Crystal; Symmetry; System; Theory; Result
wurtsalt ZnZrN2; P3m1; (11-20) surface, 9.8 Å film; r2SCAN+rVV10; IP 4.52 eV
Cu2 S1 Se3 Sn1 Zn1; P1, no. 1; In substitutional on Sn, substitution level 1/4; PBEsol; energy of substitution -0.30 eV